* hafnium titanium vanadium oxide Hf<sub>2</sub>TiVO<sub>8</sub> (Pmmm): r2SCAN meta-GGA net magnetic moment 0.08 μB/atom